## CrFeAs2 in Pnnm
r2SCAN+DMFT at 600 K with a fixed double counting results
resistivity change with the assumed scattering rate scaled by 0.1: 14 %
DMFT power factor in the paramagnetic state at 600 K: 2.5 μW/(cm K²)
electronic thermal conductivity κe in the paramagnetic state at 600 K from DMFT: 9.8 W/mK